rev-vdW-DF2 gives the HCOOH* → COOH* + H* step on Mo(110) with a PhCH3 precoverage of 1.1 nm⁻² (periodic surface cell of 1.75 square nanometres) (remark: this method missed its lab check on clean surfaces' barriers; the barrier may be too high, as the path starts above the reactants' lowest state; the clean surface's cell may differ in width) an energy of the transition state less that on the clean surface, both relative to the gas of -0.05 eV.
rev-vdW-DF2 gives the reaction CH3CH2I* → CH3CHI* + H* on Ru(0001) precovered with 1.3 dmbd per nm² (1.59 nm² cell, dmbd: 2,3-dimethylbutadiene) (remark: this method missed its lab check on clean surfaces' barriers; only an estimate, as no saddle converged; the clean surface's cell may differ in width; the clean surface's value is doubtful; further bonds break past the saddle; the top lies below the separated reactants or products) an energy of the transition state less that on the clean surface, both relative to the gas of 0.65 eV.
RPBE//rev-vdW-DF2 predicts that the surface reaction H2O2(ads) → OOH(ads) + H(ads) on Rh(111) precovered with 1.9 ethylcyclopentadienyl groups per nm² (periodic surface cell of 1.57 square nanometres) (remark: a reactant or product has no intact minimum; the clean surface's cell may differ in width; the clean surface's value is doubtful) has an energy of the transition state less that on the clean surface, both relative to the gas of -0.17 eV.
RPBE//rev-vdW-DF2 gives the reaction Ir(CH2CHCH2)(CO)3* → Ir(CH2CHCH)(CO)3* + H* on Ir(111) precovered with 7.4 O per nm² (1.61 nm² cell) (remark: the barrier may be far too high, as the path may not begin at the reactant's lowest pose; the clean surface was searched harder than the layer) an energy of the transition state less that on the clean surface, both relative to the gas of 2.35 eV.